c-In<sub>2</sub>O<sub>3</sub>, S<sub>O</sub>, charge +1, spin 1/2, about C1 symmetry, nucleus: O with 4 In at 2.13 to 2.26 Å, 3.12 Å from the atom with the most spin; r2SCAN on HSE06 geometries (remark: this charge is never the stable one; in a test radical the isotropic part was over 25% off the all-electron value); isotropic ¹⁷O hyperfine coupling a -16.1 MHz; axial ¹⁷O hyperfine coupling b (A∥ = a + 2b) -8.64 MHz
monoclinic CrP<sub>2</sub> [C2/m, #12], r2SCAN-optimized geometry with lattice parameters b < c < a; LAK; mean Fermi velocity 3.61 ×10⁵ m/s
β-phase Si3N4(0001) with 6.0 OH and 6.0 NH per square nanometre and Mo(CO)6 adsorbed on it, molecular adsorption, coverage 0.67 nm⁻²; RPA@PBEsol//r2SCAN+rVV10 (remark: not checked against measurements; the surface is metastable, as it has a lower form); adsorption energy (negative if bound) -0.52 eV
W/Mo(7 ML)/W heterostructure with all layers bcc (110), bottom-up layer order, up to 0.4% applied strain, close-packed rows parallel; r2SCAN + Landauer transport (remark: this method missed its lab check on sharp joins of pure metals; an idealized interface; may not be converged); specific resistance 0.150 fΩ m²; mean electron reflection probability 10.8 %; Landauer conductance per area 0.7197 ×10¹⁵ S/m²
In-Ga-Zn oxide (amorphous, 4:1:1 metal atomic ratio), O atom (bonded to 3 In and 1 Ga at 1.91 to 2.47 Å), quenched, defect-free, sample ID 2; r2SCAN meta-GGA (remark: such values missed their lab check; a learned potential made the glass; the sign means little, as η is near 1); quadrupole coupling C_Q of ¹⁷O 2.60 MHz; field-gradient asymmetry η 0.99
w-AlN, Si<sub>Al</sub>–Si<sub>Al</sub> pair, most stable configuration of each charge state; HSE06 hybrid DFT (remark: the pair may not be bound; not checked against measurements); change in formation energy at a hydrostatic volume change of -1.5% (charge +2, Fermi level at the valence band top) -122 meV; change in formation energy at a hydrostatic volume change of +1.5% (charge +2, Fermi level at the valence band top) 121 meV; change in formation energy at -2% biaxial strain in the (001) plane (charge +2, Fermi level at the valence band top) -609 meV; change in formation energy at +2% biaxial strain in the (001) plane (charge +2, Fermi level at the valence band top) 620 meV; change in formation energy at -1% strain under uniaxial stress along [100] in the most favourable orientation (charge +2, Fermi level at the valence band top) -118 meV; change in formation energy at +1% strain under uniaxial stress along [100] in the most favourable orientation (charge +2, Fermi level at the valence band top) 115 meV
elementary step *SiOC(CF<sub>3</sub>)(CHC(CF<sub>3</sub>)(O)) → *hfac + *Si over Cu(111), hfac: hexafluoroacetylacetonate; r2SCAN+rVV10//rev-vdW-DF2 (remark: not checked against measurements); reaction energy (each species adsorbed separately) 0.48 eV
bare monoclinic WO3(001), etch step CH3Cl(g) → CH3 (on 1 O) + Cl (on 1 W) (CH3Cl breaking its C-Cl bond), 1.08 nm² cell; rev-vdW-DF2//r2SCAN+rVV10 (remark: not checked against measurements); activation barrier (from the adsorbed state) 1.66 eV; transition-state energy (relative to the separated reactants) 1.08 eV; reverse barrier 1.32 eV; overall barrier (largest rise from any state to a later one) 1.66 eV
H<sub>2</sub>O(a) + O(a) → 2 OH(a) step at the ruthenium (10-15) surface; r2SCAN+rVV10//rev-vdW-DF2 (remark: the same calculation in rev-vdW-DF2 missed its lab check; the barrier may be too low, as DFT didn't follow the whole path); activation barrier from the separately adsorbed reactants 0.53 eV
wurtzite GaN alloyed with Li and Ti at 2.08% and 4.17% of the cation sites, respectively, fully relaxed, single Ga<sub>45</sub>Ti<sub>2</sub>LiN<sub>48</sub> SQS, single domain; r2SCAN meta-GGA (remark: the same calculation in r2SCAN+rVV10 missed its lab check); piezoelectric constant d33 2.8 pm/V; piezoelectric constant d31 -1.4 pm/V; piezoelectric constant d15 -2.8 pm/V; piezoelectric constant d33,f of a clamped film (along c) 2.06 pm/V
H-terminated Si(110) (except at the reaction site), reaction AsH2* + H* → AsH* + H2(g) (elimination from an adsorbed fragment; the group's H leaves with the other site's H) at two bonded surface atoms (Si-AsH2 and Si-H), cell area 1.25 nm²; r2SCAN+rVV10 (remark: not checked against measurements; a spin crossing wasn't calculated; the path's product lies well above the lowest); reverse barrier (from the adsorbed products) 0.07 eV
amorphous Ga-Zn-O with Ga:Zn = 5:1, O atom (neighbours Ga at 1.87 Å (which has 5 O), Zn at 1.87 Å (4 O), Ga at 1.88 Å (3 O); 3.17 Å from the defect) at an O vacancy (charge +1; the missing O was bonded to 3 Ga; nearest metals Ga at 2.0 Å, Ga at 2.4 Å, Ga at 2.5 Å, Ga at 3.1 Å and Zn at 3.5 Å); HSE06 on r2SCAN geometries (remark: not checked against measurements; a learned potential made the glass; this form is never the stable one in HSE06); isotropic ¹⁷O hyperfine coupling -62.6 MHz; principal ¹⁷O hyperfine value (smallest in size) -48.4 MHz; principal ¹⁷O hyperfine value (middle in size) -49.1 MHz; principal ¹⁷O hyperfine value (largest in size) -90.4 MHz